According to r²SCAN, CdPbSeTe (P3m1) has a hole mass (harmonic mean over directions) of 0.519 m_e.